HSE06 run on monoclinic hafnium(IV) oxide, defect pair of substitutional Nb on the Hf site and substitutional Lu on the Hf site (NbHf–LuHf), charge -1, spin 1/2, about C1 symmetry, nucleus: Hf with 7 O at 2.01 to 2.27 Å, 3.4 Å from the atom with the most spin (remark: hardly checked against measurements for such a metal; the isotropic part lacks core polarization) finished: ¹⁷⁷Hf isotropic hyperfine parameter a_iso = 6.13 MHz, dipolar ¹⁷⁷Hf hyperfine coupling constant T (A∥ = a_iso + 2T) = 0.52 MHz